a mean-field microkinetic model on r²SCAN+rVV10//rev-vdW-DF2 (worse than guessing on published processes) gives thermal ALD of copper on the (111) surface of Cu from [Cu(N,N'-dimethylacetamidinate)]2 and then Al(CH<sub>3</sub>)<sub>3</sub> (doses: 10 Pa for 2 s then 100 Pa for 10 s, with 5 s purges, Me-amd: N,N'-dimethylacetamidinate) (remark: this model missed its lab check; the precursor already loosens a ligand as it lands; the model has no sink for the precursor's carbon, so any that stays limits growth; unlimited, CVD-like growth from an endless supply of gas) a net Cu growth per cycle at 100 °C of 3.5 atoms/nm².